## glassy SiO2 of low density, reaction Si-O + H2 → Si-H + H-O of one molecule with one Si-O bond, at one 1.61 Å bond picked as typical, with the attacked Si bonded to 4 O, and the leaving O to 2 Si at an angle of 125° to the bond
r2SCAN+rVV10 results
remark: this method missed its lab check on reaction energies; the glass is a bond-switching model
Gibbs energy of reaction Δ_rG (25 °C, all partial pressures 1 bar): 2.29 eV
Gibbs energy of reaction Δ_rG (400 °C, all partial pressures 1 bar): 2.73 eV
Gibbs energy of reaction Δ_rG (900 °C, all partial pressures 1 bar): 3.33 eV

## amorphous mixed oxide of indium, gallium and zinc in the atomic proportions 2:1:1, O atom (of a hydroxyl; neighbours In at 2.13 Å (which has 4 O), In at 2.39 Å (6 O), In at 2.57 Å (6 O); H at 0.968 Å; 0.97 Å from the defect) at interstitial H (charge +1; as a hydroxyl; nearest metals In at 2.6 Å, In at 2.8 Å, In at 2.8 Å, In at 3.0 Å and Ga at 3.1 Å)
r2SCAN with half a core hole results
remark: such values missed their lab check; a learned potential made the glass
O K-edge absorption onset shift relative to the same atom without the defect: 2.24 eV
O K-edge XAS spectral centroid relative to that of the same atom in the absence of the defect: 1.17 eV

## O/4H-SiC(11-20) at 14.9 O per nm², starting from the bare surface, removal of one surface atom as CO2(g), 1.07 nm² cell
RPBE//r2SCAN+rVV10 results
remark: not checked against measurements; a lower structure may exist; a rebuilt layer, which a real surface needn't reach; an upper bound
E_removal (easiest site found, any ligands from the surface): 2.83 eV

## SiH3N(CH3)2 adsorbed on Si-terminated TaSi2(10-12) precovered with 7.9 Br per nm², 1.53 nm² cell
rev-vdW-DF2 results
remark: the surface itself rearranges; an adsorbed state may be short-lived; it may split as it lands; the layer has a lower arrangement that the search missed; may include a further rebuilding of the surface
internal C-N bond length of the adsorbate: 1.46 Å
internal N-Si bond length of the adsorbate: 1.74 Å
longest silicon-hydrogen bond length in the adsorbate: 1.50 Å

## α-Al2O3, substitutional Mg on the Al site paired with substitutional C on the Al site, charge -1, C1 symmetry
RPBE at r2SCAN's lattice results
average C–O bond length over 3 bonds to the defect C: 1.405 Å

## bare (110)-oriented molybdenum surface, Br atom (in BrSi; bonded to Si) of reacted SiBr4 (split into BrSi (on Mo) and 3 × Br (on Mo)), coverage 0.89 per nm²
r2SCAN+rVV10 results
remark: other products may be lower
Br-Si bond distance: 2.23 Å
height h above the top non-H atom of the adsorbate-free slab: 4.0 Å

## bilayer of GaSe-type Ga2SeTe (Se-Ga-Ga-Te from the bottom) in AbbA BaaB stacking, sites lettered from the bottom, anions in capitals
HSE06 on r2SCAN+rVV10 geometries results
remark: not checked against measurements
absolute Γ-point VBM position (referenced to the vacuum above): -5.255 eV
share of the VBM partial charge density in layer 1 from the bottom: 100 %
share of the VBM partial charge density in layer 2 from the bottom: 0.00 %
Γ-valley conduction band edge E_c relative to the vacuum level on the upper side: -3.548 eV
CBM weight on layer 1 from the bottom: 20 %
CBM weight on layer 2 from the bottom: 80 %

## orthorhombic ZrSi2 [Cmcm, orthorhombic], vacancy-mediated migration of Os, on Zr's site, paired with a vacancy of Zr, axes c < a < b
r2SCAN results
remark: not checked against measurements
solute–vacancy binding energy (positive = attractive): 0.19 eV

## c-BN, diffusion of B-site Sc via B vacancies, path: the lowest for long-range travel, charge -3
r2SCAN results
remark: not checked against measurements
migration energy: 4.48 eV
migration volume ΔV_m = ∂E_m/∂P: 0.3 Å³
strain derivative of the migration barrier for biaxial strain in the (001) plane (tensile positive), minimum over orientations: -145 meV/%
dE_m/dε for in-plane biaxial strain, (001) plane (ε > 0 in tension, max. over orientations): 225 meV/%
minimum strain derivative of the migration barrier over orientations, uniaxial stress along [110] (tensile strain positive): -208 meV/%
largest (most positive) strain coefficient of the migration energy among orientations, under uniaxial tension along [110]: 224 meV/%

## interstitial B at the Si-terminated NiSi2(111)/N-terminated TiN(111) coincidence interface, most stable site, one solute atom per 0.88 nm², matched at 7:12 surface cells, rotated by 10.9°, TiN strained by -2.8% and -2.8%
r2SCAN results
remark: an idealized interface, with no sites tried inside the TiN
minimum B-N distance from the solute: 1.47 Å
minimum B-Ni distance from the solute: 1.99 Å
Bader partial charge of the B impurity atom: 1.38 e
site volume of the B solute from Voronoi tessellation: 8.7 Å³

## bare (010) β-Ga2O3, surface Ga atom (bonded to 3 O, and to Cl of the adsorbate; 0.1 Å below the adsorbate-free surface's top heavy atom; one of 2 alike) beside the adsorbed product of the step TiCl4 → TiCl3* + Cl*, coverage 0.73 per nm²
HSE06 ΔSCF on r2SCAN+rVV10 geometries results
remark: its lab check passed, but had no case like this; the surface is metastable, as it has a lower form; its calibration, in a metal, may not carry over; the product may have lower forms
Ga 2p3/2 binding energy (referenced to the vacuum level of the adsorbate-free surface, calibrated to one measured line): 1123.86 eV

## amorphous indium-zinc oxide (2:1 In:Zn), O atom (bonded to 3 In and 1 Zn at 1.97 to 2.25 Å), defect-free, quenched sample 6
HSE06 on r2SCAN geometries results
remark: such values missed their lab check; a learned potential made the glass
¹⁷O quadrupole coupling C_Q (eQV_zz/h): 2.17 MHz

## Ge(111) with one H on each top Ge atom, etch step (*Ge)GeI3 + I(g) → *Ge• + GeI4(g) (I• breaking the last Ge-Ge back bond), 1.25 nm² cell
r2SCAN+rVV10 results
remark: not checked against measurements; its electronic state is in doubt; other bonds change too
desorption energy of the volatile product: 0.43 eV

## polar orthorhombic Hf0.5Zr0.5O2 (space group 29) with cation-site Sc at 12.5% and compensating O vacancies on 3.12% of the O sublattice, (001) film at 0% biaxial strain, one quasi-random Hf14Zr14Sc4O62 cell, uniform polarization reversal through the tetragonal structure
HSE06 on r2SCAN+rVV10 geometries results
calculated energy gap (at the transition state): 5.48 eV

## polar Pca2₁ ZrO2 with cation-site fractions of 3.12% La and 3.12% V, stress-free, one quasi-random Zr30LaVO64 cell, single domain, axis 1 the long one and 3 along the polarization as counted from fluorite
r2SCAN results
remark: not checked against measurements
piezoelectric charge coefficient (d33): -2.2 pm/V
piezoelectric charge coefficient (d31): -7.3 pm/V
piezoelectric charge coefficient (d32): -2.4 pm/V
piezoelectric charge coefficient (d15): -7.6 pm/V
piezoelectric charge coefficient (d24): 10.3 pm/V
effective piezoelectric coefficient d33,f of a clamped film along c: -4.75 pm/V

## aqueous [CrO2(C2O4)(H2O)2], octahedral, singlet, ligand bound by 2 carboxyl O; ligand, in any protonation state: oxalate
B3LYP-D4/C-PCM with 12 explicit outer waters results
remark: a species may have a lower form
average bond distance between Cr and the carboxyl O of the ligand: 1.975 Å
average Cr–O(oxo) bond length: 1.563 Å
⟨r(Cr–OH2)⟩: 2.141 Å
H-bond count with outer waters (solute as donor): 4
n_HB accepted from outer-shell waters: 4

## β-Si3N4 [P63/m, hexagonal], substitutional Ir on the Si site, charge -1, spin 1, about Cs symmetry, nucleus: N with 2 Si at 1.66 to 1.67 Å and 1 Ir at 1.94 Å, 1.94 Å from the atom with the most spin
PBEsol on HSE06 geometries results
remark: the ground state is unsure
isotropic ¹⁴N hfcc: 6.54 MHz
dipolar hyperfine coupling T of ¹⁴N (A∥ = A_iso + 2T): -2.62 MHz
e²Qq/h (¹⁴N): -1.36 MHz
N↑ − N↓ in the atom's Voronoi cell: 0.230 electrons

## cubic AuAl2 [Fm-3m, cubic], B diffusing interstitially, at rest B takes a site of Au and pushes that atom out
r2SCAN+rVV10 on rescaled r2SCAN geometries results
remark: not checked against measurements; the lowest interstitial has a host atom off its site, which may take a high barrier to reach; the barrier differs much at the rougher settings that chose the path
activation barrier for 3D migration neglecting zero-point vibrational energy: 0.64 eV
3D diffusion barrier with r2SCAN zero-point correction: 0.62 eV

## amorphous indium-gallium oxide (1:2 In:Ga), O atom (of those within 4 Å) whose 1s level changes most at an O vacancy (charge 0)
r2SCAN with half a core hole results
remark: such values missed their lab check; a learned potential made the glass; some sites may ionize in a larger cell; some sites include a lasting rearrangement of the glass
O K-edge XAS onset energy averaged over 33 sites (at a cross section of 0.25 Mb, broadened by 1 eV, aligned to the experimental ZnO peak): 531.88 eV
minimum O K-edge absorption onset over 33 sites (cross-section threshold 0.25 Mb, 1 eV broadening, calibrated to the measured ZnO peak): 530.24 eV
highest O K-edge XAS onset energy among 33 sites (at a cross section of 0.25 Mb, broadened by 1 eV, aligned to the experimental ZnO peak): 532.93 eV
1σ scatter of the O K-edge XAS onset over 33 sites: 0.62 eV
mean O K-edge absorption onset over the 4 sites bonded to 3 Ga (cross-section threshold 0.25 Mb, 1 eV broadening, calibrated to the measured ZnO peak): 532.69 eV
onset energy of oxygen K-shell absorption (0.25 Mb crossing, 1 eV spectral broadening, calibrated with the measured ZnO peak, average of the 9 atoms with bonds to 2 In and 1 Ga): 531.53 eV

## monoclinic ZrO2 [P21/c], Si on Zr's site next to Si on Zr's site, charge -1, spin 1/2, about C1 symmetry, nucleus: O with 1 Si at 1.81 Å and 3 Zr at 2.19 to 2.29 Å, 2.21 Å from the atom with the most spin
DD-PBE0 on HSE06 geometries results
remark: this charge is never the stable one
¹⁷O isotropic hyperfine coupling constant: -4.00 MHz
anisotropic ¹⁷O hyperfine coupling constant b (A∥ = a + 2b): -2.79 MHz
oxygen-17 quadrupole coupling constant (QCC): -2.64 MHz
N↑ − N↓ in the atom's Voronoi cell: 0.060 electrons

## amorphous indium-zinc oxide (1:2 In:Zn), O atom (bonded to 2 In and 2 Zn; 2.83 Å from the defect) (the higher in coupling of 2 such) at an O vacancy holding one H (charge -1; as H on metal; the missing O was bonded to 1 In and 3 Zn; nearest metals Zn at 1.9 Å, Zn at 2.1 Å, In at 2.3 Å, Zn at 2.4 Å and Zn at 2.8 Å)
r2SCAN results
remark: such values missed their lab check; a learned potential made the glass; it may ionize in a larger cell; metals trap two of the electrons, and in HSE06 such forms are almost never as stable as charge +1
¹⁷O quadrupole coupling C_Q (eQV_zz/h): 2.76 MHz
η_Q: 0.86

## amorphous SiOCN network in which 11% of the atoms are hydrogen (simulation cell Si40O40N18C10H14), reaction Si-O + CH3OH → Si-OCH3 + H-O of one molecule with one Si-O bond, at one 1.63 Å bond picked for a low transition state, with the attacked Si bonded to 4 O, and the leaving O to 2 Si at an angle of 156° to the bond, with the molecule beside it, before it reacts
r2SCAN+rVV10 results
remark: the glass is a bond-switching model
atoms-in-molecules (AIM) charge on the Si undergoing attack: 3.26 e
q_Bader(leaving O): -1.63 e
partial charge (Bader) on the molecule's O: -1.18 e
partial charge (Bader) on the transferred H: 0.62 e

## the reaction AlH(CH3)2* → Al(CH3)2* + H* on Al-terminated Al3Ti(110) precovered with 17.1 Al per nm², 1.4 nm² cell
harmonic transition-state theory on r2SCAN+rVV10//rev-vdW-DF2 results
remark: the same calculation in rev-vdW-DF2 missed its lab check on clean surfaces' barriers
log10 of the forward rate constant in s⁻¹ at 200 °C: 8.1
log10 of the forward rate constant in s⁻¹ at 300 °C: 8.8
log10 of the forward rate constant in s⁻¹ at 400 °C: 9.4
log10 of the reverse rate constant in s⁻¹ at 300 °C, per site at unit coverages: 9.8
log10 of the reaction probability per incident gas molecule at 300 °C: 0.0

## gaseous SnH(OH)3, name: hydridotrihydroxotin
G0W0@ωB97X-D3(BJ)//ωB97X-D3(BJ) results
remark: not checked against measurements
ionisation energy of occupied level 2, counted from the highest, degenerate levels grouped: 11.8 eV
ionisation energy of occupied level 3, counted from the highest, degenerate levels grouped: 12.7 eV
ionisation energy of occupied level 4, counted from the highest, degenerate levels grouped: 13.8 eV
ionisation energy of occupied level 5, counted from the highest, degenerate levels grouped: 14.4 eV
ionisation energy of occupied level 6, counted from the highest, degenerate levels grouped: 16.7 eV
ionisation energy of occupied level 7, counted from the highest, degenerate levels grouped: 18.5 eV